DFT results

When Sc3Li2RbO6 (R3m, #160) is calculated with G0W0 from r²SCAN, the calculated G₀W₀ quasiparticle band gap is 6.21 eV.
When tetragonal W$_{28}$Tc$_4$Si$_7$ (#99) is calculated with DFT-r2SCAN, the volume per atom is 15 Å³ per atom.
When rhombohedral Sr$_3$GeSe$_3$S (#160) is calculated with r²SCAN+rVV10, the calculated energy gap is 1.4 eV.
When hexagonal YRhSn (#189) is calculated with DFT-r2SCAN, the volume per atom is 21 Å³ per atom.
When trigonal Ag$_{13}$Ta$_{12}$N$_{11}$ (#164) is calculated with DFT-r2SCAN, the volume per atom is 13 Å³ per atom.
We ran DFT-r2SCAN on a (20$\bar{1}$)-oriented monoclinic Li$_3$Ta$_8$Ir$_8$Al$_3$Sn$_5$ surface (#8) (remark: may be polar) and found that its γ$_{surf}$ is 2.3 J m-2.
When rhombohedral Li$_2$Ta$_4$O$_{11}$ (#167) is calculated with r²SCANh, the net spin moment is 0.0 μB/atom.
When Fe$_{\mathrm{Co}}$ in tetragonal Hf$_2$Co$_2$SbAs (#122) is calculated with the study of a defect (r²SCAN, along one configuration coordinate), the width of the acceptor-related luminescence band at room temperature is 0.20 eV and the total Huang-Rhys (HR) factor of the defect centre is 5.7.
When triclinic Al$_6$CrV$_4$SiO$_{24}$ (#1) is calculated with DFT-r2SCAN, the net spin moment is 0.0 μB/atom.
We ran r²SCAN+rVV10 on the (10-3) surface of Ge2NbOF7 (Pc) and found that its γ$_{surf}$ is 0.3 J m-2.
We ran r²SCANh on K15N16O16ClF32 (Cm) and found that its density is 2.22 g cm⁻³ and its decomposition energy (negative if stable) is 13 meV per atom.
When NiTcSi14N32 (P-1) is calculated with DFT-r2SCAN, the volume per atom is 7 Å³ per atom.